rhombohedral Li₃Mg₅SnAs₃ in R3m by HSE06 -> theoretical energy gap 0.29 eV
orthorhombic SrPdO₃ in C222₁ by HSE06 -> theoretical energy gap 2.49 eV
triclinic Er₂Zn(SO₄)₂(TeO₃)₂ in P1̄ by HSE06 (remark: 4f levels left out) -> theoretical energy gap 5.83 eV
hexagonal Li₂Ba₂SbAs in P6̄m2 by HSE06 -> theoretical energy gap 1.34 eV
triclinic C₈H₂O₃Br₂ in P1̄ by HSE06 -> theoretical energy gap 3.36 eV
monoclinic Li₂GeAs₂ in P2₁/c by HSE06 -> theoretical energy gap 1.32 eV
Fr2RbYbCl6 in Fm-3m by r2SCAN+rVV10 -> theoretical energy gap 0.80 eV
BaTb2O4 in Pnma by HSE06 (remark: 4f levels left out) -> theoretical energy gap 4.72 eV